First-principles data

Task: estimate the HSE result for CrMo2Ru6Si3 [Immm] (remark: doubtful: the cell isn't fully relaxed).
Answer: calculated VBM–CBM gap 0.00 eV